Calculated properties

With r²SCAN shifted to the HSE06 gap, we obtain for Li4BiCuO6 in C2 a refractive index in the long-wavelength limit of 2.15, an electronic dielectric constant of 4.64, a real refractive index (589 nm) of 2.30, a zero-frequency electronic birefringence Δn(0) of 0.091, a birefringence (λ = 589 nm) of 0.108 and an Abbe number of 8.8.
Calculations on YAg2SbSe4 in P2/m with r²SCAN shifted to the HSE06 gap yield a refractive index in the long-wavelength limit of 3.69, an electronic dielectric constant of 13.6, a real refractive index (589 nm) of 5.13, a zero-frequency electronic birefringence Δn(0) of 0.311, a birefringence (λ = 589 nm) of 1.250 and a direct-transition absorption onset at α = 1 × 10⁴ cm⁻¹ of 1.49 eV.